Sr$_2$AsI [R$\bar{3}$m] | HSE06 | calculated band gap: 2.18 eV
titanium monophosphide [P6$_3$/mmc] | HSE06 | calculated band gap: 0.00 eV
BeB2S4 [I-4], start: r²SCAN | GW (G0W0@r2SCAN) | calculated band gap: 3.80 eV
Bi2PdO4 [P4mm] | HSE06 | calculated band gap: 1.47 eV
Cu2GeTeI2 [P3m1] | r2SCAN+rVV10 | calculated band gap: 1.15 eV
InLuO$_3$ [R3c] | HSE06 | calculated band gap: 4.09 eV
RbCl$_2$ [I4/mmm] | HSE06 | calculated band gap: 3.49 eV
Lu$_2$O$_5$S [Cc] | r2SCAN | calculated band gap: 5.33 eV
InRu$_2$Pa$_2$ [P4/mbm] | r2SCAN | calculated band gap: 0.00 eV
potassium hexafluoroantimonate(V) [I4/m] | PBE0 | calculated band gap: 8.86 eV
PtPbF$_6$ [R$\bar{3}$m] | HSE06 | calculated band gap: 3.81 eV
Be$_2$B$_2$O$_5$ [Pna2$_1$] | DD-r2SCANH | calculated band gap: 12.05 eV
zinc phosphorus triselenide [P$\bar{1}$] | HSE06 | calculated band gap: 2.66 eV
NdNaSe$_2$ [R$\bar{3}$m] | r2SCAN+rVV10 (remark: 4f levels left out) | calculated band gap: 2.08 eV
Ca$_2$TlNaS$_4$ [Cmmm] | r2SCAN+rVV10 | calculated band gap: 0.97 eV
copper aluminum sulfide [Pmc2$_1$] | HSE06 | calculated band gap: 2.93 eV [experiment: CuAlS2 (chalcopyrite, I-42d): band gap 3.6 eV]
YBa$_2$HO$_3$ [P4/nmm] | HSE06 | calculated band gap: 4.59 eV
ordered Hf$_{0.5}$Zr$_{0.5}$O [P$\bar{6}$] | HSE06 | calculated band gap: 0.00 eV
sodium lutetium fluoride [I4$_1$/amd] | r2SCAN | calculated band gap: 7.09 eV
TlI [Fm-3m] | HSE06 | calculated band gap: 2.75 eV [experiment: TlI (Cmcm): band gap 2.8 eV]
Tc$_2$MnCaO$_6$ [R3] | HSE06 | calculated band gap: 2.55 eV
KMn4AsTe3 [I4mm] | r2SCAN+rVV10 | calculated band gap: 0.00 eV
PtPb$_2$I$_6$ [P$\bar{1}$] | HSE06 | calculated band gap: 2.50 eV
FeSr$_2$SbO$_6$ [C2/m] | r2SCAN+U | calculated band gap: 2.49 eV